First-principles data

1. Ba5Y2Al2ZrO13 (P63/mmc): DFT-r2SCAN V_zz at the Y nucleus -3.91 ×10²¹ V/m², EFG asymmetry parameter η at the Y site 0.00, V_zz at the Al nucleus -0.056 ×10²¹ V/m², EFG asymmetry parameter η at the Al site 0.00, Al NQCC (absolute value) 0.198 MHz, frequency of the uppermost Al NQR line 0.059 MHz
2. In3NiRh2 (P-3m1): DFT-r2SCAN ⟨q_Bader⟩(Ni) -0.24 e, ⟨q_Bader⟩(Rh) -0.76 e, ⟨q_Bader⟩(In) 0.59 e
3. HfMg2Zn9 (R-3m): DFT-r2SCAN ⟨q_Bader⟩(Mg) 1.58 e, ⟨q_Bader⟩(Hf) 1.36 e, ⟨q_Bader⟩(Zn) -0.50 e
4. K3InCl4 (Cmmm): r²SCAN+rVV10 c-axis electron effective mass 0.51 m0, electron effective mass along [100] 0.77 m0, electron mass parallel to the b-axis 1.3 m0